BaPdCd2 intermetallic [Cmcm] by r²SCAN → London penetration depth without defects in r2SCAN, with any correction for spin-orbit coupling 59 nm, coherence length without defects in r2SCAN, with any correction for spin-orbit coupling 3679 nm, product of λ and the phonons' mean square energy in r2SCAN, with any correction for spin-orbit coupling 37 meV², logarithmic mean energy of the phonons that couple in r2SCAN, with any correction for spin-orbit coupling 8.3 meV
Ti3ZnN (titanium zinc nitride) [Cmcm] by r²SCAN → London penetration depth without defects in r2SCAN, with any correction for spin-orbit coupling 71 nm, coherence length without defects in r2SCAN, with any correction for spin-orbit coupling 834 nm, product of λ and the phonons' mean square energy in r2SCAN, with any correction for spin-orbit coupling 369 meV², logarithmic mean energy of the phonons that couple 25.1 meV
CaLaGa2 [Amm2] by r²SCAN → London penetration depth without defects in r2SCAN, with any correction for spin-orbit coupling 100 nm, coherence length without defects in r2SCAN, with any correction for spin-orbit coupling 298 nm, product of λ and the phonons' mean square energy 87.1 meV², logarithmic mean energy of the phonons that couple in r2SCAN, with any correction for spin-orbit coupling 11.5 meV
Sc3Ni2In3 [P-62m] by r²SCAN → London penetration depth without defects in r2SCAN, with any correction for spin-orbit coupling 59 nm, coherence length without defects in r2SCAN, with any correction for spin-orbit coupling 1363 nm, product of λ and the phonons' mean square energy in r2SCAN, with any correction for spin-orbit coupling 130 meV², logarithmic mean energy of the phonons that couple in r2SCAN, with any correction for spin-orbit coupling 14.6 meV